Formula	Functional	Valence offset (film less substrate) [eV]	Conduction offset (film less substrate) [eV]
InGaAs₂(100) [zincblende (110)]/Sr₂NBr(101̄4) heterojunction, lattice match 2	r2SCAN+rVV10 with HSE06 band edges	0.785	-1.53
monoclinic Ga₂O₃(100)/SrGa₄O₇(100) heterojunction	r2SCAN+rVV10 with HSE06 band edges	-0.914	-1.12
Fm-3m NaBr(100) on P-3m1 CaMg2N2(0001)	r2SCAN+rVV10 with HSE06 band edges	-3.29	-1.25
MgSe₂(100)/TiO₂(100) (P4₂/mnm) heterojunction	r2SCAN+rVV10 with HSE06 band edges	2.39	1.68